According to r2SCAN meta-GGA, monoclinic Cu1 O12 Pd7 [P2/m] has a V/N of 11.2 Å^3/atom.
At the r2SCAN+rVV10 level, a (01-11)-oriented surface of trigonal Li1 Sn2 Te3 [P-3m1] shows an electron work function of 4.71 eV.
At the r2SCAN+rVV10 level, Ta7TeS13 [R3] shows a V/N of 20.4 Å^3/atom.
At the r2SCAN meta-GGA level, cubic tricalcium tellurate [Ia-3] (remark: with most of the surface rearranged) shows an elongation of the equilibrium crystal shape of 1, a Wulff shape flatness of 1, a proportion of the equilibrium particle surface occupied by the dominant facet type of 100 %, a surface energy weighted by Wulff facet area fractions of 0.73 J m-2, an energy of formation of a 5 nm nanocrystal of -2.433 eV per atom and a Wadell sphericity of the Wulff polyhedron of 0.85.
At the r2SCAN meta-GGA level, the (10-10) surface of wurtzite MnO [P63mc] (on: cation) shows an adsorption energy for H2O bound to a cationic metal or metalloid centre of -1.00 eV, an adsorption energy for NH3 bound to a cationic metal or metalloid centre of -1.00 eV and a H2O adsorption energy minus NH3 adsorption energy on a metal/metalloid cation of 0.00 eV.
According to DFT (PBEsol), Ac3Mg3Ni2Zn [P-62m] has a mass density of 7.20 g/cm^3 and a Fermi-level density of states of 0.66 per eV per atom.
According to HSE06 hybrid DFT, cubic thallium(I) orthovanadate [I-43m] has a computed direct band gap of 3.58 eV and a computed Eg (with SOC) of 2.76 eV.
According to r2SCAN meta-GGA, rhombohedral As1 Bi3 O7 [R3m] has an ion-clamped dielectric constant (r²SCAN) of 4.96.